Computed values

Crystal	System	Theory	Distance from the Re atom to its nearest neighbour, Ge (charge -1) [Å]	Displacement of the Re atom from the lattice site (charge -1) [Å]
Ge-I	substitutional Re	r²SCAN	2.39	0.02